When K2In2IBr5 (P1) is calculated with HSE, the average nearest-neighbor distance around Br (CN = 4) is 3.204 Å.